DFT results

tetragonal K3W2Si2N8 (P-4, #81); DFT-r2SCAN (remark: the magnetic order is undecided); maximum on-site magnetic moment: 0.12 μ_B; magnetization: 0.04 T; unsigned degree of spin polarisation at EF: 71 %; min(E_non-FM) − EFM: 2 meV per magnetic atom
monoclinic FeNiB(001) (C2, #5); DFT-r2SCAN (remark: on the second side of (001), with the saddle 0.02 eV below the gas); activation barrier Ea for dissociative adsorption of H2O(g) calculated with the r2SCAN functional: 0.00 eV
tetragonal Ba4SiSb4 (P4_2/nmc, #137); DFT-HSE06; calculated direct gap Eg^dir: 0.56 eV
SrMo4Re2Se8 (P-1); DFT-r2SCAN; incompressibility: 65 GPa
tetragonal BeGeSb2 (I-42d, #122); the study of doping limits (r2SCAN+rVV10, against HSE06's band edges); n-type pinning energy below the CBM: 0.01 eV; p-type Fermi level limit above Ev: -0.41 eV
trigonal Ac3O4 (P-31m, #162); DFT-r2SCAN; ΔEf: -3.39 eV per atom
BeZrN2 (P3m1); HSEsol; volume: 10.4 Å³ per atom
La2IrTa3O12 (P-31m); r2SCANh; volumetric mass density: 7.98 g/cm3; energy relative to competing phases: 66 meV/atom